Calculated properties

With rev-vdW-DF2, we obtain for the band of the Ge-H stretch of GeH3 bonded to Si (one mode per cell) at the reacting site after the step GeH4(g) → GeH3* + H* (at two bonded surface atoms (bare Si and bare Si)) on otherwise H-passivated (110) surface of Si (1.3 nm² cell) (remark: the product may have lower forms) an average length of the bonds undergoing the stretching vibration of 1.536 Å.
With PBEsol, we obtain for the band of the O-H stretch of hydrogen-bonded OH bonded to Si (the lower in wavenumber of 2 such; one mode per cell) at the reacting site before the step O-H* + O-SiH3* → (O)2SiH2* + H2 (earlier: SiH3(NiPr2) binds at O-H and loses NiPr2 as HNiPr2) on amorphous SiO2 with 4.1 OH per nm² (1.5 nm² cell) (remark: one small patch, and a learned potential made the glass) an average length of the bonds undergoing the stretching vibration of 0.999 Å.
Calculations on the band of the antisymmetric N-C stretch of CH3 bonded to N (mixed with the skeletal bend at Si bonded to two C and two N; rock of CH3 bonded to N; one mode per cell) at the reacting site after the step N-H* + SiMe3(NMe2) → N-SiMe2(NMe2)* + CH4 on (0001) face of beta-Si3N4 carrying 6.0 NH2 sites and 6.0 NH sites per nm² (1.5 nm² cell) with rev-vdW-DF2 (remark: the product may have lower forms) yield an average length of the bonds undergoing the stretching vibration of 1.457 Å.